Computed values

compound, symmetry, functional, average distance between Lu and its 8 nearest neighbours [Å], average distance between Sc and its 8 nearest neighbours [Å]
LuScTaNbO8, #3, PBEsol, 2.422, 2.377